Calculated properties

1. IrSb (P63/mmc), (10-11) surface, ending in Ir over Sb: r2SCAN work function 4.87 eV
2. Ca2RhZn3 (R-3m, rhombohedral), (0001) slab, terminated by 3 Zn, with Ca beneath: r2SCAN work function 4.36 eV
3. Ca2NiRhSn4 (Amm2, orthorhombic), (100) slab, Sn-terminated, with CaNi beneath: r2SCAN work function 4.18 eV
4. Ni3PtSi2 (P4mm, tetragonal), (001) slab, Ni-terminated, with Si beneath: r2SCAN work function 4.54 eV
5. ScHf3Si4 (Pm, monoclinic), (001) slab, terminated by a half-occupied layer of Sc, with Si beneath: r2SCAN work function 3.40 eV
6. Rh3ZnIn3 (R-3m, rhombohedral), (01-12) slab, Rh2In2-terminated, with RhZnIn beneath: r2SCAN work function 4.41 eV
7. NbFe4Ru (F-43m, cubic), (100) slab, Ru-terminated, with 2 Fe beneath: r2SCAN work function 4.54 eV
8. MgZnRhO4 (Imma, orthorhombic), (101) slab, Zn-terminated, with 4 O beneath: r2SCAN work function 6.06 eV
9. β-Mn-type Pd3Ag2S, (110) slab, Ag2S-terminated, with 2 Pd beneath: r2SCAN work function 4.52 eV
10. ScHf4N5 (R-3m, rhombohedral), (10-11) slab, N-terminated, with N, Hf, Hf, N and Sc beneath: r2SCAN work function 3.71 eV
11. Nb3In (Pm-3n), (110) surface, ending in half a plane of Nb over In: r2SCAN work function 3.95 eV
12. V6Ni16Si7 (Fm-3m), (100) surface, ending in V over 4 Ni: r2SCAN work function 4.62 eV
13. Sr3CaCu4O8 (Pmmm), (001) surface, ending in SrO over CuO and CaO: r2SCAN work function 2.54 eV
14. Zr2Ni2GaBi (I-42d, tetragonal), (112) slab, GaBi-terminated, with 2 Ni beneath: r2SCAN work function 4.77 eV
15. Sc2MgSi2 (P4/mbm, tetragonal), (100) slab, Si-terminated, with Sc beneath: r2SCAN work function 4.18 eV
16. Pr2AlGe6 (C2/m, monoclinic), (11-1) slab, terminated by a half-occupied layer of Ge, with Al beneath: r2SCAN work function 4.12 eV